Relaxed structures from a DFT study of an O vacancy near the interface of amorphous SiO2 on β-Ga2O3(-201)

They can include metastable forms and reference structures, such as a clean host or a free molecule. Learned potentials proposed many of the starting structures, and made any amorphous part.

A periodic cell (Ga60O155Si33, charge -1, net moment 1 μB), relaxed in r2SCAN:
248
Lattice="10.5862 0 0 0.3246 10.5813 0 0 0 27.0751" pbc="T T T"
Ga 7.988 0.518 0.38
Ga 4.175 6.847 0.353
Ga 10.249 2.88 0.643
Ga 1.785 4.752 0.692
O 9.775 1.084 0.832
O 3.547 5.158 0.825
O 8.04 9.321 0.935
O 9.016 6.541 1.02
O 5.898 7.171 1.031
O 1.423 3.015 1.104
O 2.082 0.315 1.215
O 10.817 8.876 1.227
O 6.919 1.562 1.397
O 6.28 4.359 1.412
O 3.074 7.992 1.384
O 4.101 2.332 1.469
O 9.048 3.857 1.577
O 5.159 10.056 1.552
O 0.858 5.976 1.681
Ga 6.453 8.787 1.743
Ga 4.534 4.027 2.222
Ga 9.165 8.46 2.189
Ga 0.172 0.084 2.281
Ga 7.438 3.132 2.273
Ga 6.549 5.944 2.28
Ga 5.291 1.165 2.365
Ga 2.46 2.074 2.41
Ga 1.544 7.52 2.439
Ga 9.698 5.464 2.526
Ga 3.548 9.594 2.454
O 9.534 10.048 3.238
O 0.786 1.528 3.311
O 1.707 9.3 3.319
O 5.77 2.863 3.448
O 2.96 3.662 3.386
O 7.947 5.458 3.434
O 5.066 5.624 3.38
O 10.03 7.287 3.399
O 3.472 0.739 3.472
O 8.528 2.251 3.638
O 6.318 0.147 3.714
O 10.706 4.374 3.72
O 2.343 6.502 3.795
O 4.49 8.544 3.755
Ga 8.026 0.574 4.18
Ga 10.216 2.676 4.21
Ga 6.269 8.962 4.231
Ga 1.837 4.796 4.252
Ga 4.071 6.846 4.288
Ga 1.536 9.417 5.228
Ga 3.409 0.929 5.321
Ga 5.584 3.08 5.264
Ga 7.754 5.244 5.29
Ga 9.924 7.325 5.283
O 7.283 3.557 5.837
O 1.025 7.758 5.843
O 5.076 1.424 5.904
O 9.453 5.646 5.874
O 3.196 9.844 5.876
O 0.043 0.038 6
O 6.555 6.418 6.02
O 8.719 8.514 5.991
O 7.887 0.716 6.054
O 2.244 2.144 6.075
O 10.08 2.813 6.074
O 4.423 4.256 6.074
O 1.665 4.907 6.106
O 3.839 7.015 6.122
O 6.009 9.165 6.077
Ga 9.386 10.042 7.041
Ga 6.091 0.348 7.112
Ga 0.693 1.554 7.085
Ga 8.29 2.459 7.071
Ga 2.886 3.659 7.126
Ga 10.496 4.543 7.111
Ga 5.039 5.782 7.117
Ga 2.074 6.664 7.09
Ga 7.183 7.931 7.1
Ga 4.234 8.796 7.113
O 9.499 1.214 8.082
O 3.264 5.404 8.127
O 0.525 6.079 8.132
O 5.44 7.543 8.102
O 2.681 8.192 8.12
O 7.613 9.675 8.084
O 4.857 10.345 8.129
O 6.775 1.87 8.175
O 1.093 3.309 8.161
O 8.941 3.947 8.171
O 1.695 0.49 8.335
O 6.087 4.713 8.328
O 8.232 6.817 8.293
O 10.405 8.953 8.254
O 3.909 2.611 8.393
Ga 9.925 7.28 8.829
Ga 7.766 5.147 8.916
Ga 1.51 9.389 8.862
Ga 3.377 0.935 8.981
Ga 5.594 3.052 8.977
Ga 9.326 1.359 9.921
Ga 7.41 9.834 9.947
Ga 0.936 3.425 10.036
Ga 3.113 5.525 9.976
Ga 5.254 7.68 9.958
O 6.975 8.105 10.421
O 9.133 10.265 10.421
O 4.804 5.977 10.485
O 0.392 1.775 10.604
O 2.613 3.884 10.634
O 9.804 7.316 10.69
O 4.173 8.927 10.695
O 1.306 9.429 10.702
O 5.961 0.371 10.837
O 3.139 1.147 10.801
O 5.593 3.239 10.841
O 7.641 5.206 10.798
O 2.019 6.773 10.775
O 10.341 4.579 10.941
O 8.295 2.297 11.284
Ga 7.965 7.047 11.612
Ga 10.204 9.181 11.605
Ga 0.48 6.185 11.688
Ga 2.679 8.377 11.746
Ga 5.731 4.931 11.805
Ga 1.475 0.7 11.908
Ga 6.407 1.845 11.992
Ga 3.538 2.797 12.01
Ga 8.759 4.142 11.997
Ga 4.652 10.455 11.964
O 8.641 8.65 12.483
O 6.358 6.48 12.648
O 10.372 0.161 12.666
O 2.926 10.005 12.705
O 4.748 1.589 12.81
O 0.685 7.86 12.835
Ga 9.114 1.411 12.913
O 1.924 2.304 12.946
O 4.196 4.417 12.855
O 1.398 5.165 13.03
O 8.956 5.957 12.962
O 3.636 7.296 13.018
O 6.962 3.7 13.192
O 5.683 9.384 13.205
O 7.471 0.756 13.373
O 9.672 3.105 13.37
Ga 7.466 9.522 13.548
Ga 3.083 5.684 13.565
Ga 0.833 3.536 13.74
Ga 5.371 7.643 13.723
Si 8.397 6.586 14.43
Si 0.546 7.886 14.464
O 7.367 7.859 14.551
Si 6.977 3.881 14.84
O 0.868 9.384 14.948
O 1.652 6.869 15.074
O 9.764 7.236 15.059
O 7.784 5.266 15.187
O 4.815 7.249 15.416
O 7.648 2.566 15.541
O 5.491 3.978 15.529
O 0.738 4.186 15.464
O 9.239 0.381 15.634
O 3.134 5.162 15.675
Si 1.498 5.5 15.952
Si 0.477 10.442 16.092
O 1.124 1.156 16.3
Si 8.089 1.271 16.388
O 3.227 2.788 16.447
Si 4.164 4.1 16.42
Si 4.837 8.047 16.77
O 6.832 0.37 16.895
O 3.895 9.395 16.85
O 6.361 8.495 17.172
Si 2.09 2.018 17.302
O 0.942 5.944 17.383
O 0.518 9.554 17.435
O 8.887 1.717 17.717
O 4.461 4.579 17.951
O 4.224 7.158 18.006
Si 6.734 9.817 18.009
O 2.97 1.063 18.242
O 8.073 4.149 18.172
O 1.266 2.972 18.332
Si 3.794 10.128 18.304
O 9.118 6.443 18.683
Si 4.849 5.919 18.813
O 6.452 6.139 18.798
Si 10.74 6.286 18.75
O 5.349 10.168 18.839
Si 8.421 2.733 18.859
Si 0.996 9.213 18.939
O 7.986 9.558 19.02
Si 7.879 5.477 19.082
O 2.586 9.43 19.159
O 0.727 7.671 19.306
O 7.051 2.207 19.561
Si 0.587 3.465 19.729
O 0.498 5.077 19.75
O 10.561 10.122 19.828
O 9.682 2.846 19.861
O 4.302 5.909 20.339
Si 9.013 9.819 20.256
O 7.881 4.993 20.627
O 8.133 0.479 21.107
Si 6.955 1.565 21.057
O 1.368 3.083 21.068
O 5.521 0.868 21.308
O 9.113 8.571 21.287
O 3.344 10.29 21.706
Si 4.394 5.599 21.946
Si 7.304 4.367 22.011
O 3.549 2.322 22.086
O 7.336 2.749 22.081
Si 4.143 0.841 22.154
O 5.738 4.728 22.171
Si 2.338 3.346 22.326
O 3.029 4.808 22.343
O 0.916 8.798 22.499
Si 9.857 8.666 22.735
Si 2.189 9.79 22.798
O 4.52 6.878 22.934
O 8.29 4.928 23.148
O 1.204 0.599 23.258
O 9.38 7.341 23.534
O 9.312 10.009 23.477
O 4.503 0.593 23.709
O 1.504 3.088 23.716
O 3.082 9.209 24.008
Si 8.312 6.238 24.099
O 6.784 6.694 24.19
Si 0.955 1.709 24.388
Si 5.275 7.226 24.366
O 5.569 8.82 24.54
Si 4.421 9.922 24.634
O 9.962 1.584 24.743
Si 9.029 0.226 24.887
O 8.745 5.814 25.576
O 4.405 6.741 25.621
O 7.703 0.684 25.652
O 1.725 1.399 25.788
O 9.956 9.661 25.883
O 4.124 10.448 26.133
O 0.287 7.207 26.266
O 1.847 9.361 26.3
Si 2.299 0.15 26.671
O 10.725 4.622 26.696
Si 9.827 6.033 26.738
Si 0.423 8.755 26.659

A periodic cell (Ga60O155Si33, charge -2), relaxed in r2SCAN:
248
Lattice="10.5862 0 0 0.3246 10.5813 0 0 0 27.0751" pbc="T T T"
Ga 4.061 6.891 0.046
Ga 8.02 0.473 0.565
Ga 10.321 2.824 0.713
Ga 1.794 4.78 0.704
O 3.546 5.232 0.763
O 9.84 1.032 0.898
O 8.999 6.334 0.938
O 1.5 3.016 1.104
O 2.198 0.315 1.211
Ga 6.386 8.476 1.214
O 0.334 8.875 1.325
O 8.072 9.339 1.255
O 6.311 4.558 1.427
O 3.132 8.006 1.39
O 7.027 1.682 1.49
O 4.194 2.397 1.507
O 9.154 3.799 1.648
O 5.326 10.029 1.592
O 0.901 5.975 1.778
Ga 4.599 4.146 2.22
Ga 0.183 0.014 2.344
Ga 5.391 1.187 2.329
Ga 7.461 3.339 2.336
Ga 6.604 6.222 2.262
Ga 2.533 2.098 2.405
Ga 1.537 7.622 2.356
Ga 3.685 9.601 2.4
Ga 9.692 5.531 2.498
Ga 8.545 8.663 3.016
O 0.815 1.561 3.3
O 2.98 3.744 3.363
O 7.948 5.319 3.445
O 5.083 5.709 3.383
O 1.768 9.353 3.371
O 3.516 0.77 3.472
O 5.814 2.998 3.476
O 9.871 7.345 3.482
O 9.584 10.204 3.472
O 6.298 0.332 3.819
O 8.533 2.427 3.769
O 10.716 4.474 3.788
O 2.34 6.657 3.824
O 4.67 8.616 3.767
Ga 8.008 0.77 4.243
Ga 10.279 2.745 4.183
Ga 1.866 4.918 4.187
Ga 4.103 6.949 4.244
Ga 6.428 9.088 4.253
Ga 1.587 9.436 5.236
Ga 3.479 0.946 5.301
Ga 5.628 3.115 5.272
Ga 7.8 5.23 5.276
Ga 9.976 7.304 5.337
O 1.056 7.798 5.909
O 3.242 9.881 5.906
O 5.099 1.489 5.987
O 7.293 3.594 5.955
O 9.465 5.655 5.965
O 0.117 0.04 6.082
O 7.926 0.756 6.133
O 2.311 2.155 6.098
O 10.144 2.828 6.094
O 4.477 4.288 6.105
O 1.72 4.947 6.094
O 6.639 6.431 6.064
O 3.896 7.06 6.119
O 8.832 8.502 6.15
O 6.06 9.228 6.143
Ga 6.135 0.377 7.147
Ga 0.755 1.576 7.079
Ga 8.341 2.482 7.104
Ga 2.937 3.692 7.096
Ga 10.557 4.553 7.104
Ga 5.098 5.82 7.094
Ga 2.137 6.689 7.08
Ga 7.237 7.959 7.117
Ga 4.299 8.83 7.106
Ga 9.449 10.066 7.082
O 9.549 1.242 8.117
O 3.307 5.437 8.128
O 5.488 7.568 8.118
O 2.745 8.217 8.144
O 7.66 9.71 8.14
O 1.146 3.337 8.17
O 9.005 3.951 8.227
O 0.58 6.097 8.152
O 4.902 10.373 8.187
O 6.828 1.892 8.251
O 10.45 8.999 8.348
O 1.729 0.532 8.381
O 3.931 2.663 8.426
O 6.112 4.759 8.368
O 8.259 6.853 8.367
Ga 9.974 7.3 8.822
Ga 7.81 5.161 8.902
Ga 1.576 9.413 8.872
Ga 3.418 0.978 8.986
Ga 5.626 3.087 8.972
Ga 9.361 1.372 9.931
Ga 0.972 3.444 10.027
Ga 3.141 5.553 9.961
Ga 5.284 7.712 9.955
Ga 7.434 9.864 9.973
O 4.819 6.018 10.504
O 6.989 8.145 10.478
O 9.148 10.303 10.488
O 0.413 1.811 10.632
O 2.632 3.924 10.649
O 9.84 7.329 10.7
O 4.208 8.95 10.719
O 1.35 9.457 10.725
O 3.168 1.178 10.816
O 5.604 3.259 10.848
O 7.669 5.214 10.797
O 2.051 6.797 10.779
O 5.987 0.394 10.874
O 10.378 4.594 10.945
O 8.322 2.32 11.272
Ga 8.008 7.052 11.602
Ga 10.243 9.19 11.613
Ga 0.519 6.199 11.682
Ga 5.751 4.952 11.785
Ga 2.714 8.398 11.756
Ga 1.509 0.715 11.912
Ga 6.426 1.88 12.01
Ga 3.567 2.818 12.003
Ga 8.79 4.152 11.979
Ga 4.683 10.479 11.979
O 8.693 8.643 12.512
O 10.411 0.176 12.682
O 6.395 6.475 12.657
O 2.96 10.027 12.724
O 4.769 1.614 12.83
O 0.71 7.857 12.843
Ga 9.139 1.417 12.887
O 4.224 4.436 12.851
O 1.955 2.324 12.951
O 1.421 5.182 13.038
O 8.971 5.944 12.961
O 3.657 7.31 13.022
O 6.979 3.671 13.176
O 5.71 9.397 13.226
O 7.502 0.76 13.361
O 9.688 3.111 13.356
Ga 7.498 9.525 13.539
Ga 3.11 5.695 13.57
Ga 0.847 3.548 13.725
Ga 5.401 7.646 13.714
Si 8.393 6.567 14.422
Si 0.543 7.869 14.468
O 7.384 7.856 14.553
Si 6.969 3.851 14.822
O 0.842 9.371 14.949
O 1.66 6.876 15.096
O 9.769 7.196 15.058
O 7.762 5.246 15.17
O 0.715 4.188 15.449
O 4.822 7.212 15.388
O 7.633 2.54 15.534
O 5.467 3.924 15.477
O 9.189 0.335 15.627
O 3.122 5.13 15.629
Si 1.49 5.49 15.944
Si 0.428 10.416 16.094
O 1.066 1.135 16.296
Si 8.046 1.235 16.381
O 3.171 2.753 16.399
Si 4.138 4.044 16.363
Si 4.811 8.007 16.746
O 3.861 9.349 16.828
O 6.78 0.339 16.878
O 6.328 8.461 17.162
Si 2.05 1.99 17.286
O 0.947 5.91 17.385
O 0.462 9.525 17.433
O 8.841 1.663 17.714
O 4.446 4.511 17.886
O 4.18 7.096 17.95
Si 6.693 9.785 18
O 8.027 4.096 18.124
O 2.945 1.027 18.202
O 1.237 2.936 18.33
Si 3.751 10.087 18.28
O 9.085 6.384 18.634
O 6.41 6.094 18.741
Si 10.708 6.244 18.738
Si 8.368 2.693 18.846
Si 4.809 5.853 18.752
O 5.302 10.124 18.822
Si 0.94 9.181 18.938
Si 7.835 5.427 19.033
O 7.945 9.53 19.008
O 2.534 9.398 19.129
O 0.668 7.638 19.297
O 6.991 2.175 19.538
Si 0.544 3.424 19.729
O 0.459 5.037 19.74
O 9.634 2.812 19.837
O 10.507 10.087 19.827
O 4.211 5.801 20.242
Si 8.956 9.797 20.264
O 7.825 4.934 20.567
Si 6.878 1.539 21.043
O 8.066 0.463 21.09
O 1.305 3.028 21.069
O 5.434 0.857 21.276
O 9.027 8.58 21.32
O 3.237 10.277 21.697
Si 4.323 5.532 21.857
Si 7.233 4.331 21.962
O 3.479 2.286 22.119
O 7.294 2.714 22.057
O 5.652 4.63 22.061
Si 4.064 0.799 22.154
Si 2.264 3.308 22.344
O 2.953 4.77 22.296
O 0.794 8.799 22.526
O 4.531 6.852 22.738
Si 9.734 8.683 22.795
Si 2.084 9.779 22.809
O 8.21 4.934 23.072
O 1.115 0.596 23.264
O 9.188 7.367 23.551
O 9.225 10.022 23.568
O 4.46 0.519 23.687
O 1.424 3.065 23.728
O 2.985 9.183 23.992
Si 8.19 6.189 24.105
O 6.629 6.5 24.271
Si 5.123 7.111 24.283
Si 0.917 1.678 24.436
O 5.471 8.704 24.359
Si 4.373 9.825 24.592
O 9.947 1.523 24.872
Si 8.985 0.175 25.025
O 3.982 6.572 25.274
O 8.806 5.699 25.484
O 7.687 0.643 25.828
O 1.774 1.373 25.78
O 9.884 9.569 25.978
O 4.123 10.344 26.099
O 0.295 7.17 26.324
O 1.788 9.366 26.297
Si 2.317 0.102 26.67
O 0.201 4.572 26.691
Si 9.832 5.949 26.695
Si 0.398 8.718 26.771
O 5.653 7.67 26.886

A periodic cell (Ga60O155Si33), relaxed in r2SCAN:
248
Lattice="10.5862 0 0 0.3246 10.5813 0 0 0 27.0751" pbc="T T T"
Ga 8.002 0.559 0.303
Ga 4.14 6.821 0.306
Ga 10.292 2.853 0.618
Ga 1.8 4.736 0.676
O 9.811 1.072 0.825
O 3.556 5.13 0.845
O 8.032 9.426 0.839
O 9.006 6.395 0.975
O 5.814 7.207 0.98
O 1.446 3.007 1.132
O 2.138 0.321 1.22
O 6.97 1.657 1.326
O 2.986 7.946 1.333
O 10.739 8.861 1.263
O 6.315 4.416 1.432
O 4.101 2.341 1.486
O 5.177 10.05 1.516
O 9.116 3.792 1.603
O 0.876 5.92 1.703
Ga 6.51 8.776 1.726
Ga 5.373 1.184 2.184
Ga 4.586 4.063 2.233
Ga 6.631 6.057 2.233
Ga 0.113 0.024 2.282
Ga 7.474 3.192 2.296
Ga 8.901 8.416 2.3
Ga 3.517 9.52 2.268
Ga 2.471 2.062 2.394
Ga 9.724 5.43 2.501
Ga 1.441 7.516 2.45
O 0.835 1.466 3.338
O 1.718 9.303 3.305
O 9.535 10.005 3.311
O 5.794 2.846 3.428
O 7.973 5.349 3.423
O 5.139 5.642 3.393
O 10.084 7.258 3.393
O 6.382 0.065 3.539
O 3.003 3.605 3.453
O 3.623 0.611 3.587
O 4.57 8.521 3.594
O 8.539 2.212 3.656
O 0.149 4.349 3.742
O 2.384 6.512 3.777
Ga 8.025 0.534 4.192
Ga 10.231 2.652 4.192
Ga 1.863 4.809 4.227
Ga 4.122 6.865 4.261
Ga 5.37 9.887 4.494
Ga 5.544 3.089 5.223
Ga 1.519 9.457 5.191
Ga 7.724 5.258 5.259
Ga 9.906 7.343 5.253
Ga 3.237 1.09 5.359
O 5.031 1.365 5.814
O 7.224 3.581 5.835
O 1 7.811 5.827
O 3.218 9.893 5.823
O 9.412 5.68 5.875
O 0.031 0.069 6.012
O 6.535 6.443 6.014
O 8.7 8.533 5.993
O 7.832 0.73 6.057
O 2.125 2.258 6.099
O 10.029 2.836 6.07
O 4.397 4.256 6.08
O 1.641 4.962 6.095
O 3.829 7.068 6.099
O 5.883 9.29 6.144
Ga 8.244 2.497 7.044
Ga 2.041 6.71 7.05
Ga 7.153 7.963 7.038
Ga 9.346 10.06 7.026
Ga 0.598 1.609 7.123
Ga 2.832 3.751 7.149
Ga 10.45 4.589 7.091
Ga 5.016 5.823 7.089
Ga 6.031 0.395 7.205
Ga 4.191 8.846 7.189
O 9.435 1.253 8.089
O 3.235 5.461 8.117
O 0.491 6.127 8.105
O 5.413 7.587 8.097
O 2.628 8.241 8.101
O 7.565 9.699 8.085
O 6.713 1.927 8.157
O 1.039 3.365 8.17
O 8.892 3.983 8.151
O 10.362 8.993 8.25
O 4.786 10.414 8.188
O 1.65 0.532 8.312
O 6.047 4.761 8.317
O 8.192 6.86 8.278
O 3.865 2.651 8.36
Ga 9.885 7.313 8.811
Ga 7.73 5.192 8.895
Ga 1.459 9.433 8.855
Ga 3.304 1.008 9.004
Ga 5.539 3.114 8.967
Ga 9.298 1.377 9.935
Ga 0.902 3.465 10.044
Ga 3.08 5.563 9.974
Ga 5.234 7.698 9.961
Ga 7.388 9.841 9.957
O 6.952 8.119 10.418
O 9.109 10.281 10.407
O 4.777 5.997 10.469
O 0.369 1.804 10.58
O 2.589 3.911 10.608
O 1.978 6.809 10.747
O 9.776 7.341 10.671
O 4.145 8.948 10.681
O 1.278 9.464 10.69
O 5.935 0.396 10.818
O 3.094 1.191 10.809
O 5.562 3.267 10.823
O 7.615 5.229 10.775
O 10.305 4.611 10.926
O 8.267 2.32 11.263
Ga 7.944 7.064 11.605
Ga 10.181 9.202 11.599
Ga 0.45 6.214 11.681
Ga 2.652 8.4 11.735
Ga 5.697 4.953 11.799
Ga 1.445 0.73 11.914
Ga 6.38 1.869 11.975
Ga 3.503 2.832 12.019
Ga 8.722 4.165 11.983
Ga 4.627 10.478 11.958
O 8.615 8.676 12.466
O 10.34 0.195 12.644
O 6.334 6.5 12.627
O 2.9 10.03 12.69
O 4.721 1.615 12.791
O 4.16 4.448 12.84
O 0.662 7.885 12.814
Ga 9.083 1.434 12.935
O 1.887 2.337 12.935
O 8.936 5.976 12.941
O 1.382 5.184 12.998
O 3.614 7.311 12.986
O 6.94 3.716 13.16
O 5.663 9.401 13.183
O 7.438 0.772 13.343
O 9.644 3.132 13.344
Ga 7.442 9.538 13.542
Ga 3.054 5.717 13.589
Ga 0.8 3.572 13.732
Ga 5.345 7.661 13.705
Si 8.377 6.601 14.418
Si 0.526 7.907 14.449
O 7.347 7.874 14.527
Si 6.953 3.89 14.819
O 0.847 9.406 14.918
O 1.635 6.882 15.042
O 9.746 7.251 15.037
O 7.762 5.277 15.157
O 0.697 4.22 15.443
O 4.786 7.25 15.384
O 7.627 2.571 15.501
O 5.463 3.989 15.487
O 9.22 0.404 15.582
O 3.107 5.171 15.63
Si 1.474 5.52 15.94
Si 0.453 10.46 16.07
O 1.1 1.171 16.272
Si 8.068 1.279 16.361
O 3.192 2.803 16.396
Si 4.139 4.106 16.387
Si 4.813 8.052 16.742
O 3.872 9.399 16.813
O 6.817 0.367 16.854
O 6.34 8.499 17.128
Si 2.072 2.028 17.275
O 0.939 5.967 17.368
O 0.485 9.563 17.404
O 8.875 1.718 17.682
O 4.431 4.585 17.912
O 4.2 7.16 17.971
Si 6.718 9.815 17.976
O 8.057 4.141 18.122
O 2.97 1.076 18.197
O 1.253 2.983 18.304
Si 3.776 10.136 18.268
O 9.104 6.436 18.643
O 6.435 6.136 18.734
Si 10.724 6.294 18.739
Si 8.407 2.734 18.83
Si 4.832 5.923 18.779
O 5.332 10.165 18.801
Si 0.97 9.226 18.912
Si 7.859 5.471 19.031
O 7.97 9.552 18.982
O 2.56 9.45 19.118
O 0.702 7.685 19.284
O 7.036 2.2 19.523
Si 0.576 3.469 19.708
O 0.49 5.082 19.73
O 9.67 2.85 19.828
O 10.535 10.135 19.797
Si 8.99 9.816 20.227
O 4.294 5.914 20.304
O 7.85 4.978 20.569
Si 6.929 1.56 21.023
O 1.365 3.072 21.038
O 8.101 0.469 21.076
O 5.493 0.868 21.271
O 9.1 8.568 21.257
O 3.326 10.268 21.695
Si 4.383 5.593 21.911
O 7.324 2.744 22.042
Si 7.285 4.36 21.961
Si 4.129 0.817 22.141
O 3.532 2.299 22.1
O 5.72 4.713 22.126
Si 2.33 3.339 22.303
O 3.019 4.8 22.302
O 0.897 8.795 22.48
Si 9.835 8.671 22.71
Si 2.176 9.77 22.793
O 4.525 6.864 22.905
O 8.279 4.945 23.076
O 1.223 0.585 23.282
O 9.315 10.03 23.438
O 9.329 7.365 23.521
O 4.512 0.535 23.685
O 1.496 3.094 23.695
O 3.062 9.171 24.001
Si 8.295 6.221 24.069
O 6.759 6.63 24.239
Si 0.964 1.719 24.38
Si 5.248 7.177 24.361
O 5.544 8.766 24.571
Si 4.406 9.879 24.619
O 9.978 1.589 24.741
Si 9.027 0.238 24.849
O 8.801 5.734 25.502
O 7.709 0.758 25.585
O 4.325 6.673 25.575
O 1.722 1.44 25.804
O 9.912 9.657 25.86
O 4.091 10.429 26.109
O 0.267 7.202 26.291
O 1.775 9.397 26.33
Si 2.276 0.161 26.649
O 0.182 4.575 26.672
Si 9.834 5.978 26.695
Si 0.353 8.76 26.69
